With rev-vdW-DF2//r²SCAN+rVV10, we obtain for the reaction O-H* + InMe3 → O-InMe2* + CH4 (InMe3 = trimethylindium) at a full inhibitor layer of butanethiol (bound by BuSH + OH* → C4H9S* + H2O; 3.3 per nm²), less one molecule per cell, on a-HfO₂ (6.7 OH/nm²) (1.19 nm² cell) (remark: not checked against measurements; one patch of a glass that a learned potential made) a ΔE_TS (vs. separated reactants) of -0.17 eV, a barrier height measured from the adsorbed state of 0.69 eV, an E_TS(inhibited) − E_TS(uninhibited), each at its best site of 0.39 eV, a reaction energy with the products still adsorbed, referenced to the separated reactants of -1.76 eV and a ΔE, separated reactants → separated products of -1.61 eV.

With r²SCAN+rVV10, we obtain for tricarbonyl(2,3-dimethylbutadiene)ruthenium adsorbed on TiN(111), with a full layer of F in the places of the next N (0.93 nm² cell) an adsorption-induced dipole moment per cell, positive if its positive end points away from the surface of -0.02 e Å, a work function change ΔΦ on adsorption of 0.03 eV, an adsorption-energy ZPE correction of 0.01 eV and an adsorption entropy from harmonic vibrational frequencies at 250 °C and 1 bar of -188 J/(mol K).

With r²SCAN+rVV10, we obtain for the reaction O-H* + TiBr4 → O-TiBr3* + HBr at a full inhibitor layer of (dimethylamino)trimethylsilane (bound by SiMe3(NMe2) + H* → SiC3H9* + C2H7N; 2.8 per nm²) on amorphous SiO2 with 4.1 OH per nm² (1.45 nm² cell) (remark: one patch of a glass that a learned potential made; the slab has a lower form) a Bader charge of the reacting O atom at the transition state of -1.43 e, a Bader charge of the reacting H atom at the transition state of 0.36 e, a Bader charge of the reacting Ti atom at the transition state of 2.00 e and a Bader charge of the reacting Br atom at the transition state of -0.38 e.

With transition-state theory on optB88-vdW//r²SCAN+rVV10, we obtain for the reaction [C3H4F3S]* + Hf(NMe2)4 → NMe2* + [C3H4F3S]Hf(NMe2)3 (Hf(NMe2)4 = tetrakis(dimethylamido)hafnium) at a full inhibitor layer of CF3C2H4SH (bound by CF3C2H4SH → C3H4SF3* + ½ H2; 6.1 per nm²) on bare W(110) surface (1.48 nm² cell, gas at 10 Pa) (remark: not checked against measurements; an inhibitor lifts off the surface, over an unknown barrier; from a constrained structure, not a true saddle; with estimated vibrations) a log10 of the rate constant from the adsorbed state in s⁻¹ at 250 °C of -85.4.

With transition-state theory on optB88-vdW//r²SCAN+rVV10, we obtain for the reaction [C8H18O3P]H* + HfCp(NMe2)3 → [C8H18O3P]Hf(C5H5)(NMe2)2* + HNMe2 (HfCp(NMe2)3 = (cyclopentadienyl)tris(dimethylamido)hafnium) at a full inhibitor layer of octylphosphonic acid (bound by OctPO3H2 → PC8H18O3* + ½ H2; 5.7 per nm²) on bare Ru(0001) (1.57 nm² cell, gas at 10 Pa) (remark: not checked against measurements; a lower path may exist; a structure isn't fully relaxed; an inhibitor lifts off the surface, over an unknown barrier; from a constrained structure, not a true saddle; the final products' energy is unknown; with estimated vibrations) a log10 of the net rate per site in s⁻¹ at 150 °C, ignoring competing reactions of -136.8, a log10 of the net rate per site in s⁻¹ at 250 °C, ignoring competing reactions of -112.0 and a log10 of the net rate per site in s⁻¹ at 350 °C, ignoring competing reactions of -95.1.